Simulation summary

Crystal	Space group	Method	Bulk modulus B_0 [GPa]
Co3Pd	No. 12	MACE-MPA-0 (machine-learned potential)	181